{"formula": "ThFe2Ge2", "sg": "I4/mmm", "case": "(101) surface, 11.3 Å film", "xc": "HSE06", "remark": "doubtful: it includes the strain energy of another functional's geometry", "surface formation energy [J/m^2]": -0.7}
{"formula": "Mo", "sg": "Pm-3n", "case": "(001) surface, 8.1 Å film", "xc": "r2SCAN+SOC", "surface formation energy [J/m^2]": 3.0, "expt.": "Mo (Im-3m): mean surface energy 1.96 J/m² (solid-vapor, at the melting point)"}
{"formula": "AcZnPO", "sg": "P4/nmm", "case": "(100) surface, 10.2 Å film", "xc": "r2SCAN+D3(BJ)", "remark": "doubtful: it includes the strain energy of another functional's geometry", "surface formation energy [J/m^2]": 1.1}
{"formula": "Pd₂Ni₆N", "sg": "#225", "case": "(111) facet, 12.7-Å-thick slab", "xc": "PBEsol", "surface formation energy [J/m^2]": 2.0}
{"formula": "UGe₃", "sg": "#221", "case": "(111) facet, 7.2-Å-thick slab", "xc": "r2SCAN", "surface formation energy [J/m^2]": 1.2}
{"formula": "Cu₄MnTe₄", "sg": "#121", "case": "(001) facet, 5.9-Å-thick slab", "xc": "PBEsol", "surface formation energy [J/m^2]": 0.6}
{"formula": "AgCd2GaSe4", "sg": "I-42m", "case": "(100) surface, 15.0 Å film", "xc": "r2SCAN+rVV10", "surface formation energy [J/m^2]": 0.7}
{"formula": "Na4GaI5", "sg": "C2/m", "case": "(010) surface, 9.1 Å film", "xc": "N12", "remark": "doubtful: it includes the strain energy of another functional's geometry", "surface formation energy [J/m^2]": 0.1}
{"formula": "Ta₃W", "sg": "#166", "case": "(0001) facet, 4.7-Å-thick slab", "xc": "PBEsol", "surface formation energy [J/m^2]": 3.2}
{"formula": "Ca3MgIn4", "sg": "P4/mmm", "case": "(110) surface, 5.3 Å film", "xc": "MACE-MPA-0 (machine-learned potential)", "remark": "doubtful: the cells may differ in a second way, such as a distortion that only some of them made, so their differences needn't come from the stated change", "surface formation energy [J/m^2]": 0.5}
{"formula": "Ta₅Pt", "sg": "#12", "case": "(100) facet, 9.6-Å-thick slab", "xc": "HISS", "remark": "doubtful: it includes the strain energy of another functional's geometry", "surface formation energy [J/m^2]": 4.0}
{"formula": "BaAuGa", "sg": "P213", "case": "(001) surface, 6.9 Å film", "xc": "PBEsol", "surface formation energy [J/m^2]": 0.8}
{"formula": "Mg₅AgIn₄", "sg": "#123", "case": "(110) facet, 4.6-Å-thick slab", "xc": "PET-OMat-S (machine-learned potential)", "surface formation energy [J/m^2]": 0.6}
{"formula": "BaCaPb", "sg": "P4/nmm", "case": "(100) surface, 10.5 Å film", "xc": "r2SCAN", "surface formation energy [J/m^2]": 0.6}
{"formula": "Ti₅Co₇", "sg": "#164", "case": "(101̄0) facet, 12.4-Å-thick slab", "xc": "MACE-MPA-0 (machine-learned potential)", "surface formation energy [J/m^2]": 2.3}
{"formula": "In₄P₂AsSb", "sg": "#156", "case": "(112̄0) facet, 4.3-Å-thick slab", "xc": "HISS", "remark": "doubtful: it includes the strain energy of another functional's geometry", "surface formation energy [J/m^2]": 0.4}
{"formula": "K₂HOBr", "sg": "#11", "case": "(100) facet, 19.0-Å-thick slab", "xc": "WC", "remark": "doubtful: it includes the strain energy of another functional's geometry", "surface formation energy [J/m^2]": 0.2}
{"formula": "CaMn₂Sb₂", "sg": "#164", "case": "(112̄0) facet, 8.3-Å-thick slab", "xc": "SevenNet-l3i5 (machine-learned potential)", "remark": "not the ground state", "surface formation energy [J/m^2]": 0.5}
{"formula": "Y₂Cr₂CSi₂", "sg": "#12", "case": "(100) facet, 8.5-Å-thick slab", "xc": "optPBE-vdW", "remark": "doubtful: it includes the strain energy of another functional's geometry", "surface formation energy [J/m^2]": 2.4}
{"formula": "Rh₃CuZn₂", "sg": "#65", "case": "(010) facet, 12.6-Å-thick slab", "xc": "r2SCAN", "surface formation energy [J/m^2]": 1.9}
{"formula": "InGa₂AlO₆", "sg": "#15", "case": "(001) facet, 7.8-Å-thick slab", "xc": "MACE-MPA-0 (machine-learned potential)", "surface formation energy [J/m^2]": 1.2}
{"formula": "MgLaNi₂Si₂", "sg": "#164", "case": "(112̄0) facet, 8.2-Å-thick slab", "xc": "PBEsol", "surface formation energy [J/m^2]": 1.5}
{"formula": "Rb₃NiO₂", "sg": "#136", "case": "(100) facet, 12.5-Å-thick slab", "xc": "SevenNet-0 (machine-learned potential)", "surface formation energy [J/m^2]": 0.2}
{"formula": "Sr₂LaAg₆", "sg": "#191", "case": "(101̄0) facet, 21.3-Å-thick slab", "xc": "HSE06", "remark": "doubtful: it includes the strain energy of another functional's geometry", "surface formation energy [J/m^2]": 0.7}
{"formula": "KICl₂", "sg": "#194", "case": "(112̄0) facet, 10.0-Å-thick slab", "xc": "PBEsol", "surface formation energy [J/m^2]": 0.1}
{"formula": "CsNa₂H₃", "sg": "#71", "case": "(100) facet, 8.2-Å-thick slab", "xc": "HSE06", "surface formation energy [J/m^2]": 0.3}
{"formula": "Sc₃Ta₂NbC₆", "sg": "#12", "case": "(010) facet, 4.8-Å-thick slab", "xc": "r2SCAN+SOC", "remark": "doubtful: it includes the strain energy of another functional's geometry", "surface formation energy [J/m^2]": 3.6}
{"formula": "BaAgSi", "sg": "#194", "case": "(112̄0) facet, 6.6-Å-thick slab", "xc": "PET-OMAD-S (machine-learned potential)", "surface formation energy [J/m^2]": 0.8}
{"formula": "CsLaTe2", "sg": "R-3m", "case": "(11-20) surface, 7.0 Å film", "xc": "HSE06", "surface formation energy [J/m^2]": 0.4}
{"formula": "SrTl3", "sg": "Pm-3m", "case": "(111) surface, 14.1 Å film", "xc": "optB88-vdW", "remark": "doubtful: it includes the strain energy of another functional's geometry", "surface formation energy [J/m^2]": 0.5}
{"formula": "Ta₉Nb₂", "sg": "#12", "case": "(110) facet, 8.9-Å-thick slab", "xc": "PBEsol", "surface formation energy [J/m^2]": 2.8}
{"formula": "Y₂Sc₃GaN₆", "sg": "#12", "case": "(100) facet, 13.7-Å-thick slab", "xc": "vdW-DF2", "remark": "doubtful: it includes the strain energy of another functional's geometry", "surface formation energy [J/m^2]": 0.8}